Computed values

r²SCAN run on LaNi3Si2 (Imma) finished: net magnetic moment = 0.00 μB/atom
r²SCAN+rVV10 run on InTeBr (P21/c) finished: net magnetic moment = 0.00 μB/atom
r²SCAN run on Al12Pd7Y2 (P-6) finished: density = 5.93 g/cm³, energy above competing phases = 31 meV/atom, cohesive energy = 4.62 eV/atom, states at Fermi level = 0.20 per eV per atom
HSE run on Ba4ZrO6 (R-3c), temperature: 300 finished: lattice thermal conductivity along c at 300 K by the Boltzmann equation in HSE06 = 2.38 W/(m K)
Boltzmann equation in r²SCAN+rVV10 run on HgMgS2 (P-4m2) finished: share of the lattice thermal conductivity that is tunnelling between modes at 300 K by the Boltzmann equation in r2SCAN = 4.69 %, ratio of the best direction's lattice thermal conductivity to the worst's at 300 K by the Boltzmann equation in r2SCAN = 2.34, lattice thermal conductivity in its worst direction at 300 K by the Boltzmann equation in r2SCAN = 1.18 W/(m K), mean width of the phonons, as a share of their frequency, at 300 K by the Boltzmann equation in r2SCAN = 4.27 %, mean lattice thermal conductivity in r2SCAN with dispersion forces at 300 K = 2.2 W/(m K)
r²SCAN+D4 run on 1T-hafnium(IV) telluride (P-3m1) finished: formation energy = -0.99 eV/atom
r²SCAN run on Ir3Ni7 (C2/m) finished: net magnetic moment = 0.81 μB/atom
r²SCAN run on DyGeIr (Pnma) finished: shear modulus = 70 GPa, Young's modulus = 182 GPa